formula, symmetry, system, method, remark, substitutional energy [eV]
SnPb4Se4Te, "Cm, no. 8", "Al_Pb defect (site 2 of 4), 1 of 12 replaced", HSE06, doubtful: it includes the strain energy of another functional's geometry, 0.66